First-principles data

compound  symmetry  case  method  remark  substitution energy [eV]
Ga2Ag3Sc2  C2/m, #12  substitutional Si impurity at the Ga site, 1 in every 8 substituted  r2SCAN+SOC  doubtful: it includes the strain energy of another functional's geometry  0.0
CuY3SiS7  P6_3, #173  substitutional Te impurity at the S site (site 1 of 3), 1 in every 28 substituted  r2SCAN+SOC  doubtful: it includes the strain energy of another functional's geometry  1.8